SiAsS, V(As)× center in a sheet, 36-atom host supercell | HSE12s | electron affinity: 4.77 eV
RbTl2F7 (Cmmm), (100) surface, 10.3 Å film | r2SCAN meta-GGA | electron affinity: 6.28 eV
Sb4S2SeTe3 (Cm), atomically thin sheet, 1-layer | HSE06+D3(BJ) (remark: doubtful) | electron affinity: 4.92 eV
c-boron arsenide, (110) facet, 11.8 Å thick layer | DFT (PBEsol) | electron affinity: 5.05 eV
ordered In0.8Al0.2P (I-4m2), (100) facet, 6.1 Å thick layer | r2SCAN meta-GGA | electron affinity: 4.64 eV
SrSnS2 (Pmn21), (100) facet, 4.1 Å thick layer | DFT (PBEsol) | electron affinity: 2.58 eV
alpha-Zr2N2S, (11-20) facet, 5.4 Å thick layer | WC | electron affinity: 3.10 eV
InGa5TeSe5, neutral In-on-Ga antisite (site 1 of 5) in a sheet, 36-atom cell | DFT-LDA | electron affinity: 4.28 eV